Computed values

We ran GGA-PBEsol on the band of the bend of OH bonded to Si (mixed with the Si-O stretch of OH bonded to Si; motion of the slab's own bonds; one mode per cell) at the reacting site before the step O-H* + Ir(MeCp)(chd) → O-Ir(chd)* + MeCpH (chd = 1,3-cyclohexadiene) on α-cristobalite SiO₂(101) surface with 4.9 single silanol groups per nm² (1.6 nm² cell) (remark: such values missed their lab check in r2SCAN+rVV10) and found that its harmonic frequency is 990 cm⁻¹.